r2SCAN gives ZrFeAs (I4/mmm) a V/N of 16.2 Å³ per atom.
r2SCAN predicts that Sr₄BiO₆ (#167) has a logarithmic derivative of the magnetic moment with respect to volume of 0.04 and a hydrostatic bulk modulus of 80.6 GPa.
r2SCAN gives Ca₅Ga₂Ge₅ (#12) an imaginary part of the interband dielectric function at 3 eV of 13 and an imaginary part of the interband dielectric function at 5 eV of 7.0.
r²SCAN shifted to the HSE06 gap predicts that Y₄Al₄O₁₁ (#6) has a refractive index n (λ → ∞) of 2.10, a high-frequency dielectric constant ε_∞ of 4.42, an index of refraction at 589 nm of 2.21, a long-wavelength birefringence of 0.106, a birefringence at 589 nm of 0.195 and an Abbe number (ν_d) of 9.9.
r2SCAN gives Pt₂B (#70) a reflectance at 450 nm of 48 %, a reflectance at 550 nm of 57 %, a reflectance at 633 nm of 61 % and a reflectance at 650 nm of 62 %.
r²SCAN+rVV10 gives Ba6RhIn (C2/m) a density of states at the Fermi level of 0.73 per eV per atom.
r²SCAN+rVV10 gives LiAgSn₂Br₆ (#146) a formation enthalpy of -0.90 eV/atom.
r2SCAN gives Np₂Pt₂In (#127) a principal EFG component V_zz at the In site of 8.29 ×10²¹ V/m², an indium electric field gradient (EFG) asymmetry parameter of 0.00, an absolute value of eQV_zz/h at the indium nucleus of 155 MHz and a position of the highest-frequency peak in the indium NQR spectrum of 25.8 MHz.